Calculated properties

norsethite barium magnesium carbonate (R-3c, rhombohedral) (temperature: 300) was studied in Boltzmann equation in r²SCAN, where its mean width of the phonons, as a share of their frequency, in r2SCAN at 300 K equals 26.7 %.

K2Na3InO4 (Pnnm, orthorhombic) (temperature: 300) was studied in Boltzmann equation in r²SCAN, where its mean width of the phonons, as a share of their frequency, in r2SCAN at 300 K equals 8.7 %.